First-principles data

transition-state theory on r2SCAN+rVV10 (no better than guessing on published processes) predicts that the initial uptake of (2,4-dimethylpentadienyl)(ethylcyclopentadienyl)ruthenium after the inhibitor butanethiol (100 Pa; a full layer wherever it stays) on bare TiN(100) surface relative to an amorphous Si₃N₄ surface with NH₂ and NH densities of 4.3 and 4.3 nm⁻² (precursor pressure of 10 Pa) (remark: this method missed its lab check on sticking probabilities; first steps on ideal surfaces, not a film's selectivity; one patch of a glass that a learned potential made; the slab has a lower form; this approach missed its lab check on selectivity; uptake on Si3N4 may be too low; uptake on TiN(100) is rough) has a log10 of the uptake rate on TiN(100) over that on Si₃N₄ at 250 °C of -61.2 and a log10 of the uptake rate on TiN(100) over that on Si₃N₄ at 350 °C of -52.4.